LuRh4B4 (I41/acd): calculated and measured properties

Band gap: measured: 0 eV (body-centred tetragonal, a metal, no gap) | calculated: r2SCAN 0.00 eV